Simulation summary

## Ga3Si2HSe3 in P-3m1
r2SCAN results
r2SCAN high-frequency relative permittivity: 6.92

## c-BN
r2SCAN results
r2SCAN high-frequency relative permittivity: 4.45
experimental value: electronic permittivity = 4.5 (zincblende)

## Ba3Sc2O5Cl2 in I4/mmm
r2SCAN results
r2SCAN high-frequency relative permittivity: 3.85

## PbK2O3 in Cmc21
r2SCAN results
r2SCAN high-frequency relative permittivity: 3.45

## InBiSe2I in R3m
r2SCAN results
r2SCAN high-frequency relative permittivity: 8.51

## LBO (LiB3O5)
r2SCAN results
r2SCAN high-frequency relative permittivity: 2.56

## RbBSe2 in C2/c
r2SCAN results
r2SCAN high-frequency relative permittivity: 4.05

## TiNF in P21/c
r2SCAN results
r2SCAN high-frequency relative permittivity: 8.21

## ordered In0.5Al0.5Sb in P-4m2
r2SCAN results
r2SCAN high-frequency relative permittivity: 12.00

## Cu3RbBr4 in I222
r2SCAN results
r2SCAN high-frequency relative permittivity: 3.83

## Ba3Ti3O12B2 in P31m
r2SCAN results
r2SCAN high-frequency relative permittivity: 4.33

## CsInO2 in I-42d
r2SCAN results
r2SCAN high-frequency relative permittivity: 3.57